Measurements on undoped ZnS (sphalerite, F-43m) find a band gap of 3.6 eV. When Si replacing S in zincblende ZnS (F-43m) (1 out of 16) is calculated with HSE06, the calculated largest eigenvalue gap in the neighborhood of the Fermi level is 1.564 eV, the calculated energy gap between occupied and unoccupied states is 0.000 eV, the total spin moment m_s of the cell is 2 μ_B and the maximum site-projected spin moment is 0.393 μ_B.